Relaxed structures from a DFT study of S on P's site at the P core of the 90° Shockley partial in InP (F-43m)

They can include metastable forms and reference structures, such as a clean host or a free molecule. Learned potentials proposed many of the starting structures, and made any amorphous part.

The defect in the dipole's cell (In288P287S, net moment 1 μB), relaxed in r2SCAN:
576
Lattice="20.4103 -20.5032 0.021 22.9027 20.5032 -0.0398 0 0 16.707" pbc="T T T"
P 21.226 -17.529 0.023
In 23.617 -16.666 0.021
P 16.281 -14.095 0.028
In 18.697 -13.242 0.022
P 11.419 -10.682 0.033
P 18.673 -10.679 0.013
In 13.842 -9.808 0.009
In 21.087 -9.825 0.006
P 21.133 -7.265 0.002
In 30.641 -6.503 0.001
In 8.95 -6.394 0.029
P 8.855 -3.833 0.032
In 3.963 -2.992 0.022
P 39.609 -0.431 0.022
In 1.13 0.421 0.011
P 7.939 2.991 -0.007
P 36.871 2.959 0.028
P 15.009 3.106 -0.011
In 39.287 3.843 0.005
In 17.386 3.91 -0.008
P 31.902 6.313 0.03
P 24.603 6.412 -0.015
P 17.442 6.452 -0.002
In 27.029 7.246 -0.009
In 34.316 7.232 0.011
In 19.834 7.294 -0.013
P 19.837 9.845 -0.001
P 27.055 9.811 -0.006
In 15.035 10.656 0.021
In 22.235 10.697 -0.011
In 29.476 10.659 0.011
P 29.44 13.227 -0.005
P 22.177 13.254 -0.007
In 17.352 14.1 0.022
In 24.583 14.1 -0.012
P 24.454 16.658 -0.02
In 19.587 17.528 0.01
P 37.623 -3.849 0.075
In 33.022 -3.165 0.121
S 32.84 -0.664 0.121
P 3.574 -0.445 0.054
In 8.175 0.43 0.083
In 37.133 0.388 0.132
In 31.897 3.717 0.082
P 14.981 13.204 0.067
In 14.548 0.595 0.198
In 12.068 0.6 1.485
P 12.755 -3.732 1.942
In 12.67 -6.315 2.04
P 22.96 -0.428 2.044
In 25.421 0.427 1.967
P 11.433 3.039 2.029
P 25.724 2.98 2.045
In 28.191 3.792 2.047
In 9.065 7.291 2.037
P 17.631 -17.508 2.121
In 20.036 -16.653 2.114
P 19.917 -14.097 2.105
P 27.085 -14.059 2.072
In 15.04 -13.262 2.119
In 22.32 -13.244 2.098
P 15.04 -10.681 2.105
P 22.283 -10.688 2.091
P 29.449 -10.675 2.071
In 31.862 -9.887 2.08
In 10.215 -9.784 2.126
In 17.466 -9.821 2.103
In 24.68 -9.825 2.087
P 31.838 -7.355 2.072
P 17.516 -7.254 2.103
P 24.711 -7.271 2.081
P 10.231 -7.194 2.114
In 19.943 -6.402 2.091
In 27.111 -6.423 2.075
P 27.218 -3.871 2.062
P 5.22 -3.831 2.12
P 20.099 -3.841 2.091
In 22.528 -2.967 2.068
In 29.613 -3.017 2.071
In 15.282 -2.933 2.06
P 30.168 -0.517 2.055
P 15.904 -0.444 2.115
In 4.776 0.427 2.147
In 18.278 0.429 2.098
In 40.856 0.441 2.067
P 4.392 2.972 2.086
P 18.511 2.985 2.076
In 35.597 3.73 2.13
In 6.747 3.903 2.056
In 20.906 3.859 2.071
In 13.795 3.951 2.052
P 35.524 6.327 2.095
P 21.005 6.416 2.076
P 28.254 6.367 2.068
P 13.846 6.481 2.079
In 30.694 7.199 2.121
In 16.249 7.281 2.085
In 23.409 7.278 2.073
P 16.241 9.825 2.099
P 23.434 9.838 2.079
P 30.711 9.79 2.096
In 18.63 10.685 2.085
In 25.847 10.688 2.079
P 18.571 13.236 2.09
P 25.807 13.251 2.079
In 20.96 14.099 2.081
In 28.224 14.109 2.085
P 20.825 16.652 2.074
In 23.214 17.509 2.066
P 22.862 20.058 2.053
In 34.194 -6.437 2.175
In 7.64 -2.935 2.155
In 36.447 -2.893 2.157
P 35.81 -0.422 2.182
P 33.118 2.825 2.195
P 34.115 -3.883 2.281
P 7.226 -0.394 2.271
In 32.725 0.281 2.497
P 12.326 -0.432 3.86
In 28.873 0.397 4.004
P 30.634 -4.082 4.134
In 26.091 -2.985 4.145
In 11.637 -2.896 4.096
P 26.466 -0.443 4.118
In 37.257 0.423 4.067
P 14.93 2.972 4.119
In 10.267 3.945 4.124
In 24.515 3.851 4.132
P 10.262 6.483 4.12
In 27.042 7.266 4.148
P 21.228 -17.522 4.204
In 23.623 -16.663 4.199
P 16.297 -14.087 4.201
P 23.508 -14.11 4.187
In 18.711 -13.238 4.194
In 25.899 -13.25 4.178
P 11.42 -10.69 4.207
P 18.682 -10.678 4.186
P 25.852 -10.701 4.173
In 28.247 -9.87 4.163
In 13.832 -9.776 4.185
In 21.094 -9.826 4.181
P 21.137 -7.268 4.176
P 28.242 -7.334 4.163
P 13.858 -7.189 4.162
In 30.654 -6.596 4.169
In 16.308 -6.368 4.187
In 23.542 -6.401 4.168
In 9.025 -6.255 4.202
P 37.681 -3.866 4.181
P 16.428 -3.803 4.192
P 23.682 -3.846 4.159
P 9.063 -3.645 4.208
In 3.93 -3.003 4.197
In 18.897 -2.965 4.172
P 3.535 -0.458 4.184
P 19.356 -0.432 4.226
P 39.703 -0.424 4.16
In 1.129 0.429 4.174
In 14.721 0.402 4.195
In 21.791 0.438 4.156
P 29.373 2.925 4.163
P 22.091 2.989 4.152
P 36.904 2.979 4.204
P 7.88 3.1 4.152
In 17.318 3.839 4.155
In 39.313 3.857 4.172
P 31.898 6.288 4.222
P 17.41 6.397 4.168
P 24.619 6.415 4.152
In 34.313 7.222 4.18
In 12.659 7.298 4.165
In 19.805 7.261 4.162
P 12.643 9.833 4.163
P 19.822 9.816 4.167
P 27.08 9.838 4.16
In 15.042 10.659 4.182
In 22.22 10.68 4.166
In 29.505 10.71 4.171
P 15.004 13.202 4.207
P 22.165 13.236 4.167
P 29.507 13.296 4.164
In 17.378 14.089 4.175
In 24.568 14.086 4.165
P 24.431 16.642 4.158
In 19.633 17.53 4.162
In 31.887 3.683 4.28
In 32.921 -3.129 4.428
In 8.359 0.582 4.388
P 32.325 -0.652 5.089
In 10.846 0.588 5.645
P 30.237 -0.634 5.916
P 27.202 -3.891 6.241
In 29.602 -3.117 6.205
In 22.52 -2.974 6.245
P 36.229 -0.473 6.207
In 40.888 0.445 6.238
In 25.343 0.459 6.212
P 11.44 3.032 6.178
P 18.488 2.98 6.246
P 25.692 3.002 6.234
In 20.896 3.845 6.236
In 28.139 3.849 6.211
In 13.829 3.861 6.218
P 13.841 6.415 6.231
P 21 6.406 6.248
P 28.235 6.409 6.247
In 9.066 7.284 6.217
In 23.407 7.264 6.239
In 25.843 10.671 6.248
P 25.797 13.233 6.25
In 28.212 14.087 6.245
P 22.902 20.068 6.247
P 17.624 -17.509 6.307
In 20.033 -16.655 6.298
P 19.914 -14.098 6.287
P 27.086 -14.069 6.278
In 15.076 -13.223 6.286
In 22.319 -13.247 6.279
P 15.053 -10.654 6.271
P 22.282 -10.689 6.272
P 29.451 -10.678 6.253
In 31.856 -9.871 6.276
In 10.214 -9.78 6.289
In 17.479 -9.814 6.273
In 24.68 -9.827 6.261
P 17.525 -7.253 6.262
P 24.709 -7.274 6.258
P 31.85 -7.336 6.278
P 10.228 -7.191 6.287
In 34.241 -6.516 6.337
In 19.948 -6.402 6.262
In 27.112 -6.442 6.253
In 12.666 -6.309 6.272
P 5.197 -3.861 6.273
P 20.095 -3.846 6.253
P 12.736 -3.722 6.277
In 36.531 -3.022 6.281
In 7.605 -2.938 6.27
In 15.243 -2.917 6.301
P 6.985 -0.448 6.309
P 22.932 -0.434 6.25
In 4.62 0.42 6.303
In 18.121 0.436 6.301
P 4.383 2.977 6.271
In 35.669 3.838 6.297
In 6.752 3.887 6.262
P 35.565 6.402 6.273
In 30.677 7.232 6.276
In 16.232 7.263 6.253
P 16.235 9.812 6.265
P 23.43 9.825 6.251
P 30.704 9.814 6.263
In 18.629 10.666 6.255
P 18.578 13.217 6.253
In 20.964 14.092 6.257
P 20.834 16.648 6.25
In 23.221 17.513 6.251
P 34.21 -3.977 6.421
P 15.657 -0.38 6.418
P 33.25 2.913 6.403
In 33.915 0.438 6.78
P 10.565 -0.447 8.017
In 29.106 0.436 8.111
P 26.618 -0.43 8.224
In 28.278 -9.82 8.339
P 28.303 -7.268 8.341
P 13.887 -7.228 8.34
In 23.542 -6.398 8.344
P 30.789 -3.874 8.327
P 16.474 -3.842 8.349
P 23.686 -3.838 8.333
In 18.92 -2.984 8.347
In 26.094 -2.959 8.312
In 11.265 -2.915 8.266
P 39.776 -0.451 8.348
In 21.749 0.445 8.322
In 37.382 0.397 8.271
P 7.942 2.973 8.321
P 22.067 2.993 8.334
P 29.394 2.974 8.278
P 15.009 3.104 8.33
In 10.293 3.906 8.263
In 17.385 3.908 8.338
In 24.491 3.862 8.321
P 10.257 6.446 8.296
P 24.598 6.418 8.338
P 17.441 6.451 8.341
In 12.661 7.252 8.315
In 19.834 7.29 8.339
In 27.022 7.256 8.34
P 12.651 9.789 8.324
P 19.834 9.841 8.348
P 27.05 9.818 8.346
In 22.234 10.689 8.343
P 22.176 13.246 8.348
P 29.436 13.23 8.343
In 17.392 14.036 8.35
In 24.582 14.092 8.343
P 24.452 16.649 8.34
In 19.643 17.495 8.35
P 21.233 -17.523 8.389
In 23.624 -16.658 8.379
P 16.285 -14.089 8.382
P 23.519 -14.101 8.368
In 18.703 -13.238 8.375
In 25.901 -13.207 8.354
P 11.416 -10.674 8.384
P 18.675 -10.676 8.366
P 25.876 -10.659 8.351
In 13.839 -9.802 8.365
In 21.089 -9.823 8.358
P 21.133 -7.263 8.354
In 8.945 -6.384 8.375
In 16.328 -6.398 8.356
In 30.705 -6.436 8.353
P 37.697 -3.923 8.366
P 8.849 -3.825 8.372
In 3.96 -2.999 8.373
P 3.554 -0.456 8.436
P 19.337 -0.447 8.353
In 1.136 0.427 8.403
In 8.183 0.402 8.368
P 36.894 2.936 8.381
In 31.879 3.772 8.415
In 39.303 3.854 8.36
P 31.887 6.352 8.374
In 34.31 7.243 8.357
In 15.045 10.627 8.363
In 29.473 10.664 8.353
P 15.009 13.17 8.407
In 14.555 0.594 8.549
In 33.197 -3.094 8.575
P 33.953 -0.632 9.217
In 12.043 0.622 9.773
P 35.984 -0.623 10.172
P 12.741 -3.712 10.299
P 29.985 -0.501 10.272
In 25.379 0.444 10.318
P 27.091 -14.078 10.429
P 22.284 -10.686 10.444
P 29.446 -10.688 10.423
In 31.858 -9.909 10.426
In 24.682 -9.824 10.438
P 31.84 -7.377 10.423
P 24.714 -7.27 10.43
In 19.938 -6.407 10.443
In 27.113 -6.424 10.42
In 12.666 -6.3 10.396
P 27.212 -3.868 10.399
P 20.089 -3.845 10.444
In 22.514 -2.968 10.417
In 29.61 -3.046 10.396
In 15.273 -2.94 10.419
P 22.934 -0.428 10.398
P 4.405 2.97 10.444
P 18.5 2.986 10.432
P 25.707 2.99 10.397
P 11.438 3.055 10.351
In 35.545 3.708 10.446
In 28.167 3.813 10.398
In 6.767 3.881 10.381
In 20.9 3.858 10.431
In 13.802 3.957 10.388
P 35.508 6.31 10.436
P 20.999 6.417 10.434
P 28.244 6.382 10.422
P 13.847 6.483 10.425
In 9.068 7.279 10.378
In 16.254 7.271 10.434
In 23.406 7.275 10.433
P 23.43 9.835 10.438
P 30.705 9.811 10.446
In 18.635 10.672 10.444
In 25.844 10.684 10.438
P 25.803 13.247 10.439
In 20.966 14.085 10.442
In 28.221 14.102 10.437
P 20.835 16.64 10.443
In 23.222 17.503 10.43
P 22.861 20.053 10.44
P 17.635 -17.508 10.481
In 20.041 -16.65 10.476
P 19.916 -14.096 10.461
In 15.028 -13.272 10.468
In 22.319 -13.242 10.452
P 15.033 -10.69 10.458
In 10.214 -9.777 10.476
In 17.46 -9.829 10.456
P 17.511 -7.26 10.456
P 10.229 -7.187 10.461
In 34.224 -6.562 10.54
P 5.214 -3.837 10.476
In 36.517 -3.134 10.467
In 7.638 -2.957 10.498
P 15.864 -0.444 10.498
In 4.768 0.424 10.501
In 18.252 0.431 10.473
In 40.865 0.446 10.457
In 30.678 7.228 10.467
P 16.246 9.811 10.451
P 18.577 13.223 10.455
P 7.235 -0.408 10.584
P 33.026 2.88 10.555
P 34.175 -4.032 10.686
In 32.292 0.413 10.846
P 12.186 -0.397 12.214
In 28.816 0.412 12.343
In 37.097 0.42 12.446
In 10.311 3.953 12.449
P 23.506 -14.112 12.541
In 18.694 -13.252 12.546
In 25.898 -13.258 12.527
P 18.673 -10.691 12.539
P 25.848 -10.709 12.525
In 28.243 -9.881 12.514
In 13.832 -9.775 12.536
In 21.085 -9.835 12.532
P 21.131 -7.277 12.525
P 28.233 -7.344 12.51
P 13.858 -7.187 12.513
In 30.646 -6.614 12.513
In 16.31 -6.372 12.542
In 23.535 -6.407 12.514
P 30.617 -4.098 12.464
P 23.67 -3.851 12.503
P 16.429 -3.806 12.547
In 18.899 -2.968 12.53
In 26.075 -2.99 12.484
In 11.608 -2.903 12.454
P 26.428 -0.445 12.457
P 39.57 -0.44 12.465
In 21.796 0.435 12.525
P 29.356 2.932 12.506
P 14.912 2.983 12.473
P 22.088 2.987 12.511
P 36.851 2.967 12.524
P 7.92 3.113 12.509
In 17.314 3.838 12.514
In 24.514 3.845 12.499
In 39.288 3.833 12.515
P 17.405 6.396 12.528
P 24.618 6.41 12.512
P 10.264 6.483 12.472
In 34.311 7.227 12.527
In 12.664 7.292 12.514
In 19.802 7.262 12.524
In 27.043 7.258 12.516
P 12.642 9.824 12.514
P 19.817 9.82 12.537
P 27.078 9.831 12.52
In 15.052 10.613 12.549
In 22.218 10.68 12.528
In 29.501 10.705 12.532
P 22.162 13.239 12.537
P 29.502 13.291 12.521
In 17.382 14.059 12.55
In 24.567 14.086 12.526
P 24.429 16.644 12.528
In 19.625 17.521 12.52
P 21.236 -17.526 12.563
In 23.629 -16.662 12.551
P 16.275 -14.108 12.551
P 11.42 -10.687 12.556
In 9.023 -6.277 12.555
P 37.682 -3.89 12.586
P 9.053 -3.667 12.556
In 3.933 -3.008 12.557
P 3.541 -0.46 12.553
P 19.356 -0.434 12.586
In 1.119 0.424 12.561
In 14.648 0.422 12.554
In 31.846 3.77 12.635
P 31.879 6.348 12.578
P 15.021 13.146 12.591
In 32.911 -3.157 12.726
In 8.272 0.606 12.691
P 32.2 -0.675 13.228
P 30.186 -0.655 14.216
In 10.971 0.62 14.177
In 29.564 -3.144 14.533
In 20.016 -16.669 14.645
P 19.899 -14.11 14.638
P 27.088 -14.074 14.627
In 22.304 -13.257 14.63
In 15.073 -13.228 14.642
P 15.052 -10.659 14.621
P 22.27 -10.699 14.623
P 29.445 -10.689 14.605
In 31.85 -9.885 14.626
In 10.217 -9.788 14.646
In 17.477 -9.819 14.626
In 24.667 -9.837 14.609
P 31.826 -7.352 14.629
P 17.527 -7.258 14.615
P 24.691 -7.284 14.605
P 10.229 -7.197 14.643
In 27.092 -6.454 14.597
In 19.951 -6.406 14.614
In 12.667 -6.313 14.624
P 5.207 -3.856 14.633
P 20.104 -3.85 14.605
P 27.165 -3.903 14.58
P 12.736 -3.72 14.622
In 7.628 -2.974 14.628
In 22.531 -2.978 14.603
P 36.141 -0.473 14.614
P 22.964 -0.441 14.608
In 4.665 0.429 14.641
In 25.387 0.442 14.604
In 40.744 0.424 14.604
P 4.4 2.979 14.62
P 18.482 2.979 14.604
P 25.701 2.99 14.597
P 11.431 3.083 14.553
In 20.894 3.842 14.595
In 28.151 3.819 14.59
In 6.766 3.887 14.633
In 13.85 3.877 14.588
P 13.837 6.425 14.592
P 20.999 6.404 14.605
P 28.242 6.386 14.611
P 35.56 6.401 14.619
In 9.069 7.275 14.574
In 16.235 7.261 14.62
In 23.407 7.262 14.599
P 16.236 9.808 14.644
P 23.432 9.824 14.609
P 30.704 9.815 14.627
In 18.623 10.681 14.625
In 25.846 10.671 14.608
P 18.564 13.236 14.648
P 25.802 13.234 14.607
In 20.952 14.107 14.621
In 28.218 14.087 14.605
P 20.807 16.667 14.626
In 23.2 17.523 14.612
P 22.807 20.07 14.595
P 17.599 -17.518 14.651
In 34.217 -6.535 14.683
P 34.164 -3.996 14.74
In 36.478 -3.024 14.663
In 15.247 -2.916 14.654
P 7.07 -0.454 14.677
In 18.107 0.435 14.652
P 33.222 2.941 14.708
In 35.643 3.839 14.651
In 30.675 7.235 14.66
P 15.629 -0.373 14.758
In 33.79 0.446 14.83
P 10.544 -0.47 16.452
In 11.279 -2.951 16.628
P 26.701 -0.446 16.602
In 29.264 0.357 16.564
P 29.422 2.924 16.647
P 23.508 -14.111 16.716
In 25.887 -13.218 16.703
P 25.854 -10.675 16.699
In 28.255 -9.852 16.692
P 28.248 -7.311 16.691
P 13.891 -7.234 16.688
In 16.332 -6.399 16.707
In 23.543 -6.4 16.7
P 30.647 -3.969 16.673
P 16.482 -3.842 16.698
P 23.697 -3.841 16.691
In 18.93 -2.985 16.699
In 26.109 -2.959 16.679
P 19.357 -0.45 16.687
In 21.771 0.438 16.672
P 22.076 2.988 16.686
In 10.292 3.92 16.67
In 24.5 3.855 16.682
P 10.258 6.456 16.661
In 12.662 7.263 16.682
P 12.647 9.799 16.683
